Computed values

Q: What does ωB97X-D3(BJ) give for an intermediate in the gas-phase exchange of ligands between IrCl(CO)₃ and SiH(CH₃)₃ to give IrH(CO)₃ and SiCl(CH₃)₃ (2S+1 = 1, sole reacting bonds present: Ir–Cl (reactant side), Ir–H (product side))?
A: The entropy minus the summed entropies of the isolated reactants, all at 1 bar and 298 K is -175.7 J/(mol K), the length of the extra iridium-silicon bond connecting the two reaction partners is 2.44 angstrom, the Mayer bond order of the extra iridium–silicon bond connecting the two reactant fragments is 0.67 and the Hirshfeld fragment charge (first reactant) is 0.07 e.

Q: What does ωB97X-D3(BJ) give for the pre-reaction complex of the gas-phase ligand exchange W(CH₃)₃F₃ + Al(CH₃)₃ → W(CH₃)₄F₂ + Al(CH₃)₂F (multiplicity: singlet)?
A: The entropy minus the summed entropies of the isolated reactants, all at 1 bar and 298 K is -175.9 J/(mol K) and the Hirshfeld fragment charge (first reactant) is 0.29 e.

Q: What does ωB97X-D3(BJ) give for the product complex of the gas-phase protolysis Mo(N(CH3)2)4 + (CH3)2NNH2 → Mo(CH3N(CH3)NH)(N(CH3)2)3 + HN(CH3)2 (multiplicity: singlet)?
A: The entropy minus the summed entropies of the isolated reactants, all at 1 bar and 298 K is -184.6 J/(mol K) and the Hirshfeld fragment charge (first reactant) is 0.08 e.

Task: estimate the ωB97X-D3(BJ) result for an intermediate in the gas-phase exchange of ligands between WOCl₄ and In(CH₃)₃ to give WO(CH₃)Cl₃ and In(CH₃)₂Cl (singlet, with both the reactant and the product bonds).
Answer: entropy minus the summed entropies of the isolated reactants, all at 1 bar and 298 K -188.6 J/(mol K) and Hirshfeld fragment charge (first reactant) 0.01 e

Task: estimate the ωB97X-D3(BJ) result for the reactant complex of the gas-phase oxidative addition IrH(PF3)3 + CH3OH → IrH2(CH3O)(PF3)3 (singlet).
Answer: entropy minus the summed entropies of the isolated reactants, all at 1 bar and 298 K -164.5 J/(mol K) and Hirshfeld fragment charge (first reactant) -0.18 e

Q: What does ωB97X-D3(BJ) give for the complex of MoH₃Cl with AlH₂Cl formed when MoH₂Cl₂ and AlH₃ exchange ligands in the gas phase (2S+1 = 3)?
A: The entropy minus the summed entropies of the isolated reactants, all at 1 bar and 298 K is -140.6 J/(mol K), the length of the extra molybdenum-aluminum bond connecting the two reaction partners is 2.61 angstrom, the Mayer bond order of the extra molybdenum–aluminum bond connecting the two reactant fragments is 0.58, the length of the extra molybdenum-hydrogen bond connecting the two reaction partners is 1.74 angstrom, the Mayer bond order of the extra molybdenum–hydrogen bond connecting the two reactant fragments is 0.62 and the length of the extra hydrogen-aluminum bond connecting the two reaction partners is 1.74 angstrom.

Task: estimate the ωB97X-D3(BJ) result for the pre-reaction complex of the gas-phase ligand exchange SiH₂ClCH₃ + Al(CH₃)₃ → SiH₂(CH₃)₂ + Al(CH₃)₂Cl (multiplicity: singlet).
Answer: entropy minus the summed entropies of the isolated reactants, all at 1 bar and 298 K -156.5 J/(mol K) and Hirshfeld fragment charge (first reactant) 0.22 e

Q: What does ωB97X-D3(BJ) give for an intermediate in the gas-phase exchange of ligands between Ta(CH₃O)₅ and AlCl₃ to give Ta(CH₃O)₄Cl and Al(CH₃O)Cl₂ (singlet, with both the reactant and the product bonds)?
A: The entropy minus the summed entropies of the isolated reactants, all at 1 bar and 298 K is -189.4 J/(mol K) and the Hirshfeld fragment charge (first reactant) is 0.16 e.